an O vacancy near the interface of amorphous Al2O3 on amorphous SiO2, 4.7 Å into the amorphous SiO2 from interface 1, at a site bonded to 2 Si by r2SCAN (remark: one site in one model; shallow levels aren't counted) => stable charge state at the a-Al2O3 VBM 2 e, equilibrium defect charge in the n-type limit, EF = EC of amorphous Al2O3 0.00 e